{"compound": "SnGe", "space_group": "R3m", "system": "+0.5% biaxial strain in the (0001) plane", "method": "DFT (PBEsol)", "ε_⊥ (normal to the (0001) plane) [%]": -0.314}
{"compound": "LuYO₃", "space_group": "P3m1", "method": "DFT (PBE)", "conduction-band effective mass [m0]": 0.46}
{"compound": "In3P2As", "space_group": "Imm2", "system": "+3% uniaxial strain along [100]", "method": "DFT (PBE)", "largest P–ligand distance in the first coordination shell [Å]": 2.618, "strain averaged over the two transverse directions [%]": -0.781}
{"compound": "Mg2InAl3O8", "space_group": "R-3m", "system": "-3% biaxial strain in the (10-10) plane", "method": "DFT (PBEsol)", "volume per atom [A^3/atom]": 10.0}